| Crystal | Method | Remark | Result |
|---|---|---|---|
| B monomer on Ta(100) | r2SCAN+rVV10 | this method missed its lab check on barriers | hopping diffusion barrier in the easiest direction 2.193 eV |
| single Hf adatom on clean RuAl(110) | rev-vdW-DF2 | the same calculation in r2SCAN+rVV10 missed its lab check on barriers | hopping diffusion barrier in the easiest direction 1.390 eV |
| a single V adatom on bare AlN(10-10) | r2SCAN+rVV10 | this method missed its lab check on barriers; the search for paths was incomplete; a saddle lies slightly off the traced path; assumes that the spin changes freely along the path | hopping diffusion barrier in the easiest direction 0.642 eV; hopping diffusion barrier in the second easiest direction 1.827 eV |
| a single In adatom on Mo(100) | PBEsol | the same calculation in r2SCAN+rVV10 missed its lab check on barriers | hopping diffusion barrier in the easiest direction 0.898 eV; barrier for exchange with a surface atom 1.265 eV |
| Mn monomer on Nb(100) | PBEsol | the same calculation in r2SCAN+rVV10 missed its lab check on barriers; functionals disagree on its spin | hopping diffusion barrier in the easiest direction 1.115 eV; barrier for exchange with a surface atom 1.600 eV |
| isolated Sn adatom on a 1T-HfS₂ monolayer | rev-vdW-DF2 | the same calculation in r2SCAN+rVV10 missed its lab check on barriers | hopping diffusion barrier in the easiest direction 0.397 eV |
| lone chlorine adatom on monolayer WS₂ | HSE06//r2SCAN+rVV10 | the same calculation in r2SCAN+rVV10 missed its lab check on barriers | hopping diffusion barrier in the easiest direction 0.272 eV |
| isolated In adatom on a 1T-ZrS₂ monolayer | rev-vdW-DF2 | the same calculation in r2SCAN+rVV10 missed its lab check on barriers | hopping diffusion barrier in the easiest direction 0.102 eV |
| a single W adatom on V(110) | PBEsol | the same calculation in r2SCAN+rVV10 missed its lab check on barriers | hopping diffusion barrier in the easiest direction 0.335 eV |
| single adsorbed In atom on θ-TaN(0001) bearing a full NH layer at the next N positions | r2SCAN+rVV10 | this method missed its lab check on barriers; the program warned about an electronic state; the slab's magnetism may be an artefact; an idealized termination | hopping diffusion barrier in the easiest direction 0.138 eV |
| W monomer on Cu(111) with a quarter of the first-layer atoms replaced by Au | r2SCAN+rVV10 | not checked against measurements; the added element's arrangement is assumed | hopping diffusion barrier in the easiest direction 0.201 eV; barrier for exchange with a surface atom 0.752 eV |
| Cl monomer on Ag(100) | PBEsol | the same calculation in r2SCAN+rVV10 missed its lab check on barriers | hopping diffusion barrier in the easiest direction 0.142 eV |
| a single Zn adatom on monolayer WSe2 | PBEsol | the same calculation in r2SCAN+rVV10 missed its lab check on barriers | hopping diffusion barrier in the easiest direction 0.039 eV |
| a single In adatom on bare β-Si3N4(0001) | r2SCAN+rVV10 | this method missed its lab check on barriers; the adatom is metastable, as it's lower once it enters or rearranges the surface; the surface is metastable, as it has a lower form | hopping diffusion barrier in the easiest direction 0.485 eV |
| isolated Ag adatom on a 1T-HfSe₂ monolayer | PBEsol | the same calculation in r2SCAN+rVV10 missed its lab check on barriers | hopping diffusion barrier in the easiest direction 0.256 eV |
| Hf monomer on Al(111) | r2SCAN+rVV10 | this method missed its lab check on barriers | hopping diffusion barrier in the easiest direction 0.111 eV |
| Nb monomer on Ir(111) | RPBE | the same calculation in r2SCAN+rVV10 missed its lab check on barriers | hopping diffusion barrier in the easiest direction 0.485 eV |
| single Au adatom on clean MgO(100) | r2SCAN+rVV10 | this method missed its lab check on barriers | hopping diffusion barrier in the easiest direction 0.378 eV |
| single vanadium adatom on bare TiN(111) ending in Ti | RPBE | the same calculation in r2SCAN+rVV10 missed its lab check on barriers; the search for paths was incomplete; the program warned about an electronic state; the slab's magnetism may be an artefact | hopping diffusion barrier in the easiest direction 0.127 eV |
| isolated Co adatom on 2 ML of pseudomorphic Ir on Ru(0001) | r2SCAN+rVV10 | not checked against measurements; the added element's arrangement is assumed | hopping diffusion barrier in the easiest direction 0.190 eV |
| a single Ag adatom on bare WC(0001), ending in W | RPBE | the same calculation in r2SCAN+rVV10 missed its lab check on barriers | hopping diffusion barrier in the easiest direction 0.114 eV |
| Sn monomer on Rh(111) | PBEsol | the same calculation in r2SCAN+rVV10 missed its lab check on barriers | hopping diffusion barrier in the easiest direction 0.124 eV |
| isolated Au adatom on clean m-HfO₂(1̄11) | r2SCAN+rVV10 | this method missed its lab check on barriers | hopping diffusion barrier in the easiest direction 0.399 eV; hopping diffusion barrier in the second easiest direction 0.541 eV |
| single Au atom adsorbed on Si(111) with a monolayer of F (one atop each top-layer Si atom) | rev-vdW-DF2 | the same calculation in r2SCAN+rVV10 missed its lab check on barriers; a lower route may have been missed; the adatom is metastable, as it's lower once it enters or rearranges the surface; it may sink or react before it hops; an idealized termination | hopping diffusion barrier in the easiest direction 0.921 eV |
| single Ag adatom on the clean (0001) surface of α-quartz SiO₂, reconstructed into siloxane bridges | r2SCAN+rVV10 | this method missed its lab check on barriers; the search for paths was incomplete; a saddle lies slightly off the traced path; the saddle is unconfirmed | hopping diffusion barrier in the easiest direction 0.067 eV |
| a single P adatom on Zn(0001) | RPBE | the same calculation in r2SCAN+rVV10 missed its lab check on barriers | hopping diffusion barrier in the easiest direction 0.343 eV |
| a single Si adatom on 4H-SiC(0001), with one H on each top Si atom | PBEsol | the same calculation in r2SCAN+rVV10 missed its lab check on barriers; the adatom is metastable, as it's lower once it enters or rearranges the surface; it has partly or wholly broken a bond of the surface | hopping diffusion barrier in the easiest direction 0.847 eV |
| Ta monomer on Zr(0001) | RPBE | the same calculation in r2SCAN+rVV10 missed its lab check on barriers; the program warned about an electronic state; the slab's magnetism may be an artefact | hopping diffusion barrier in the easiest direction 0.127 eV; barrier for exchange with a surface atom 0.735 eV |
| a single Pt adatom on Ti(0001) under 1.5% of biaxial tension | r2SCAN+rVV10 | not checked against measurements | hopping diffusion barrier in the easiest direction 0.192 eV |
| a single Ru adatom on Pt(111) with a quarter monolayer of I | r2SCAN+rVV10 | not checked against measurements; the adatom is metastable, as it's lower once it enters or rearranges the surface; it may sink or react before it hops; functionals disagree on its spin; the slab's magnetism may be an artefact; the added element's arrangement is assumed | hopping diffusion barrier in the easiest direction 0.478 eV |
| a single Rh adatom on monolayer h-BN | HSE06//r2SCAN+rVV10 | the same calculation in r2SCAN+rVV10 missed its lab check on barriers | hopping diffusion barrier in the easiest direction 0.039 eV |
| a single Pt adatom on bare NiAl(110) | RPBE | the same calculation in r2SCAN+rVV10 missed its lab check on barriers | hopping diffusion barrier in the easiest direction 0.451 eV |